Formula; Space group; System; Method; Result
PbCl2-type BaF2; -; -; r2SCAN; εp of occupied Ba states -8.31 eV
CuTe2F; P21; -; HSE06; computed min. direct gap 1.19 eV
Ni3Si; I4/mmm; -; r2SCAN; volume 10.4 Å³ per atom
BrCl; Pbam; -; HSE06; computed min. direct gap 2.79 eV
AgVO3; Pbcm; -; PBE; formation energy per atom -1.68 eV atom⁻¹
LiScSiO4; Cmcm; -; PBE; "ρ_calc 3.19 g/cm^3; energy relative to competing phases 33 meV/atom; atomization energy per atom 6.19 eV atom⁻¹"
HgW2Cl6; Fm-3m; -; r2SCAN+rVV10; "largest atomic magnetic moment 1.62 Bohr magnetons; magnetization 0.00 T; E(lowest non-FM order) − E(FM) -366 meV per magnetic atom"
Na3AuS2; R-3c; -; r2SCAN+rVV10; "modulus of elasticity in shear 16 GPa; Young's modulus E 41 GPa"
CmFe2AsN; Cmcm; -; r2SCAN; "ρ_calc 10.11 g/cm^3; energy relative to competing phases -8 meV/atom; atomization energy per atom 4.87 eV atom⁻¹; electronic density of states at the Fermi level N(EF) 0.51 per eV per atom"
Hf2MnIr; Cmcm; element: H; r2SCAN; computed band gap after filling with hydrogen 0.00 eV
CaMg2Pt; Pnma; -; r2SCAN; volume 22.3 Å³ per atom
LuPtAl; P-62m; -; PBE; "ρ_calc 11.49 g/cm^3; energy relative to competing phases 27 meV/atom; atomization energy per atom 5.50 eV atom⁻¹; electronic density of states at the Fermi level N(EF) 0.61 per eV per atom"